crystal  space group  method  remark  formation energy [eV atom⁻¹]
CaZr2SeO8  Cmmm  MACE-MPA-0 (machine-learned potential)  -  -2.4
tetragonal PbGe3  P-4m2  OFR2  -  0.2
monoclinic MgSbSeSI  C2/m  r²SCAN+SOC  -  -0.9
trigonal CaWF6  P312  r²SCAN  -  -3.1
trigonal KScS2  P-3m1  r²SCAN  -  -2.0
In6AlP5As2  R3m  BEEF-vdW  doubtful: it includes the strain energy of another functional's geometry  -0.2
orthorhombic YRhPtAu  Pmmm  GGA-PBEsol  -  -0.8
trigonal Ta2ZrMoP4  P3m1  DFT-LDA  -  -1.0
trigonal InAlAsSb  P3m1  GGA-PBEsol  -  -0.2
orthorhombic Ca2GeP2  Cmc2_1  mBEEF  -  -0.9
trigonal CdHg2Zn3S6  P3m1  vdW-DF-cx  -  -0.7
rhombohedral Sc5Al2N7  R-3m  DFT-LDA  doubtful: it includes the strain energy of another functional's geometry  -2.1